Calculated properties

| formula | symmetry | case | method | remark | result |
|---|---|---|---|---|---|
| Hf2SnS6 | P-31m | 2D sheet, 3 layers | HSE06+D3 | - | average distance from each atom to its closest neighbor 2.545 Å; thickness d from the bottommost to the topmost atom 15.17 Å; mean spacing of neighbouring layers 6.137 Å |
| (100) In3Ga2PSb4 surface | Imm2 | 4.4 Å film | r2SCAN | - | average distance from each atom to its closest neighbor 2.613 Å; z_max − z_min of the slab's atomic positions 3.461 Å; minimum interatomic distance 2.279 Å |
| (101) NaAlPo2 surface | I4/mcm | 8.0 Å film | PBEsol | - | average distance from each atom to its closest neighbor 2.815 Å; z_max − z_min of the slab's atomic positions 6.564 Å; minimum interatomic distance 2.558 Å |
| (010) Zr2CrN3 surface | Immm | 9.0 Å film | PBEsol | - | average distance from each atom to its closest neighbor 2.141 Å; z_max − z_min of the slab's atomic positions 6.918 Å; minimum interatomic distance 2.106 Å |
| (0001) Rh4NiSi2 surface | R-3m | 13.1 Å film | r2SCAN | - | average distance from each atom to its closest neighbor 2.438 Å; z_max − z_min of the slab's atomic positions 11.47 Å; minimum interatomic distance 2.411 Å |
| (100) In5PAs4 surface | Imm2 | 8.6 Å film | HSE06 | - | average distance from each atom to its closest neighbor 2.586 Å; z_max − z_min of the slab's atomic positions 7.029 Å; minimum interatomic distance 2.520 Å |
| (001) Tl2CO3 surface | C2/m | 19.2 Å film | r2SCAN | - | average distance from each atom to its closest neighbor 1.742 Å; z_max − z_min of the slab's atomic positions 16.99 Å; minimum interatomic distance 1.261 Å |
| (0001) RhCu3Ga3 surface | P63/m | 8.2 Å film | r2SCAN | - | average distance from each atom to its closest neighbor 2.549 Å; z_max − z_min of the slab's atomic positions 6.697 Å; minimum interatomic distance 2.494 Å |
| NiCuF6 | R-3 | (11-20) surface, 7.3 Å film | r2SCAN | doubtful | average distance from each atom to its closest neighbor 1.784 Å; z_max − z_min of the slab's atomic positions 7.905 Å; minimum interatomic distance 1.717 Å |
| AlBN2 | R3m | (11-20) surface, 4.3 Å film | HSE06 | - | average distance from each atom to its closest neighbor 1.566 Å; z_max − z_min of the slab's atomic positions 3.052 Å; minimum interatomic distance 1.435 Å |
| (11-20) Cr4ZnC2P surface | P-6m2 | 5.7 Å film | PBEsol | - | average distance from each atom to its closest neighbor 2.023 Å; z_max − z_min of the slab's atomic positions 5.003 Å; minimum interatomic distance 1.859 Å |
| CsAgSe4 | P212121 | (100) surface, 8.6 Å film | PBEsol | - | average distance from each atom to its closest neighbor 2.587 Å; z_max − z_min of the slab's atomic positions 8.923 Å; minimum interatomic distance 2.303 Å |
| (10-10) Ca2PbBr6 surface | P-31m | 18.9 Å film | HSE06 | - | average distance from each atom to its closest neighbor 2.871 Å; z_max − z_min of the slab's atomic positions 17.48 Å; minimum interatomic distance 2.775 Å |
| VCrFeSi | F-43m | (110) surface, 4.0 Å film | PBEsol | doubtful | average distance from each atom to its closest neighbor 2.330 Å; z_max − z_min of the slab's atomic positions 2.127 Å; minimum interatomic distance 2.301 Å |
| (111) CrRh3 surface | Pm-3m | 8.6 Å film | r2SCAN | - | average distance from each atom to its closest neighbor 2.628 Å; z_max − z_min of the slab's atomic positions 6.513 Å; minimum interatomic distance 2.608 Å |
| Ca2MnO4 | - | film with its surfaces parallel to the (010) planes, about 14 Å thick (on the ordered crystal's own axes), with Mg for the outermost Ca | PBEsol | - | average distance from each atom to its closest neighbor 1.992 Å; thickness d from the bottommost to the topmost atom 12.29 Å; shortest interatomic distance between a substituted site and the remainder of the film 1.915 Å |
| (010) Mg2B surface | C2/m | 9.4 Å film | r2SCAN | - | average distance from each atom to its closest neighbor 2.394 Å; z_max − z_min of the slab's atomic positions 8.258 Å; minimum interatomic distance 1.619 Å |
| (010) Cu2CdGeSSe3 surface | Cm | 8.0 Å film | HSE06 | - | average distance from each atom to its closest neighbor 2.322 Å; z_max − z_min of the slab's atomic positions 8.333 Å; minimum interatomic distance 2.161 Å |
| InVCGe | R3m | 2D sheet, 3 layers | rev-vdW-DF2 | - | average distance from each atom to its closest neighbor 2.319 Å; thickness d from the bottommost to the topmost atom 21.36 Å; mean spacing of neighbouring layers 8.207 Å |
| (11-20) LiDySe2 surface | R-3m | 4.0 Å film | PBEsol | - | average distance from each atom to its closest neighbor 2.549 Å; z_max − z_min of the slab's atomic positions 2.243 Å; minimum interatomic distance 2.508 Å |
| (010) Sr2GeO4 surface | Fddd | 13.0 Å film | HSE06 | - | average distance from each atom to its closest neighbor 1.946 Å; z_max − z_min of the slab's atomic positions 12.37 Å; minimum interatomic distance 1.745 Å |
| (101) Au2In surface | I4/mcm | 11.4 Å film | r2SCAN | - | average distance from each atom to its closest neighbor 2.790 Å; z_max − z_min of the slab's atomic positions 9.651 Å; minimum interatomic distance 2.752 Å |
| Zr5MoRh4 | P4/mmm | (110) surface, 9.3 Å film | r2SCAN | - | average distance from each atom to its closest neighbor 2.715 Å; z_max − z_min of the slab's atomic positions 7.135 Å; minimum interatomic distance 2.607 Å |
| FePd5 | - | film with its surfaces parallel to the (010) planes, about 11 Å thick, with Ni for the outermost Pd | PBEsol | - | average distance from each atom to its closest neighbor 2.529 Å; thickness d from the bottommost to the topmost atom 8.855 Å; shortest interatomic distance between a substituted site and the remainder of the film 2.432 Å |
| (010) Ba3Ga2Ge2 surface | Immm | 10.0 Å film | r2SCAN | - | average distance from each atom to its closest neighbor 2.888 Å; z_max − z_min of the slab's atomic positions 8.463 Å; minimum interatomic distance 2.523 Å |
| (11-20) Co2Cu3Al2 surface | R3m | 5.2 Å film | r2SCAN | - | average distance from each atom to its closest neighbor 2.414 Å; z_max − z_min of the slab's atomic positions 4.212 Å; minimum interatomic distance 2.311 Å |
| (100) PdZn8 surface | I4/mmm | 8.1 Å film | r2SCAN | - | average distance from each atom to its closest neighbor 2.612 Å; z_max − z_min of the slab's atomic positions 6.803 Å; minimum interatomic distance 2.577 Å |
| BeZnSe2 | Pmn21 | (110) surface, 10.2 Å film | HSE06 | - | average distance from each atom to its closest neighbor 2.227 Å; z_max − z_min of the slab's atomic positions 9.339 Å; minimum interatomic distance 2.029 Å |
| (11-20) InGa4P5 surface | R3m | 3.9 Å film | PBEsol | - | average distance from each atom to its closest neighbor 2.309 Å; z_max − z_min of the slab's atomic positions 2.750 Å; minimum interatomic distance 2.283 Å |
| (100) Ga3NPAs surface | Imm2 | 7.4 Å film | HSE06 | - | average distance from each atom to its closest neighbor 2.148 Å; z_max − z_min of the slab's atomic positions 6.140 Å; minimum interatomic distance 1.914 Å |
| (010) BaMnF4 surface | Cmc21 | 15.1 Å film | HSE06 | not the ground state | average distance from each atom to its closest neighbor 2.176 Å; z_max − z_min of the slab's atomic positions 13.58 Å; minimum interatomic distance 2.042 Å |
| (100) SrPdZnSn2 surface | P4/nmm | 6.8 Å film | r2SCAN | - | average distance from each atom to its closest neighbor 2.817 Å; z_max − z_min of the slab's atomic positions 4.888 Å; minimum interatomic distance 2.647 Å |